Simulation summary

According to optB88-vdW//rev-vdW-DF2, CH2CNH* dissociation to CHCNH* + H* at the (111) surface of platinum (remark: not checked against measurements) has a ΔEr (each adsorbed species calculated separately) of 0.07 eV.

At the optB88-vdW//rev-vdW-DF2 level, the dissociation of adsorbed Al(CH3)3 into adsorbed Al(CH3)2 and CH3 on the Al/Ni-terminated NiAl(110) surface bearing 3.2 PF3 per nm² (0.94 nm² cell) (remark: this method puts whole depositions too far uphill; it may split as it lands) shows a ΔEr (each adsorbed species calculated separately) of -0.34 eV.